Calculated properties

Li2BaMnV2O8 [#147]
functional: r2SCAN + SOC
magneto-crystalline anisotropy energy density K_MCA: 0.037 MJ/m³
magnetocrystalline energy: 0.040 meV per magnetic atom